MACE-MPA-0 (machine-learned potential) gives TiWSi4 [Amm2] (remark: doubtful: it relaxed to a cell whose proportions differ from the given one's by over 8%) a bulk modulus of 141 GPa.
DFT-PBE gives Zr2HfC3 [P-3m1] (on the lattice of Zr2TiC3) a mean distance to the nearest neighbour of 2.293 Å and a mean distance from the Hf site to its 6 nearest neighbours of 2.284 Å.